DFT results

According to DFT-HSE06, the (Y_Al + O_N) complex in AlN (charge 0, spin 1/2, about C1 symmetry, nucleus: Al with 4 N at 1.87 to 1.90 Å, 3.09 Å from the atom with the most spin) (remark: this charge is never the stable one; the isotropic part lacks core polarization) has an isotropic ²⁷Al hyperfine coupling a of 30.5 MHz and an axial ²⁷Al hyperfine coupling b (A∥ = a + 2b) of 1.39 MHz. According to r²SCAN on HSE06 geometries, the (Hf_Al + F_O) complex in sapphire (Al2O3) (charge +1, spin 1/2, about C1 symmetry, nucleus: Al with 6 O at 1.81 to 1.99 Å, 3.55 Å from the atom with the most spin) (remark: the isotropic part lacks core polarization) has an isotropic ²⁷Al hyperfine coupling a of 23.7 MHz and an axial ²⁷Al hyperfine coupling b (A∥ = a + 2b) of 1.38 MHz.